HfTa2SnSe8 [P2/m], neutral Ta interstitial, 36-atom cell, from the pure elements | r2SCAN meta-GGA (remark: doubtful: it includes the strain energy of another functional's geometry) | E_form 0.06 eV
LaAg6Al2 [P4/mmm], neutral La vacancy defect (Vac(La)), vs. pure elements, 36 atoms/cell | DFT (PBEsol) | E_form 4.18 eV